wurtzite CdS (space group P63mc), (11-20) surface, 8.3 Å film by Stillinger-Weber (force field) => surface energy γ 0.92 J/m²
Hf$_2$TiS$_3$Se$_3$ (space group Cm) by MACE-MPA-0+D3(BJ) (machine-learned potential) => volume 21.7 A^3/atom
SrSnP, (001) slab, roughly 9 angstroms thick, using the ordered phase's crystallographic axes by HSEsol => calculated band gap 0.00 eV
Cu$_3$Zr$_2$Zn (space group P$\bar{3}$m1) by SevenNet-0 (machine-learned potential) => E$_{form}$ -0.14 eV/atom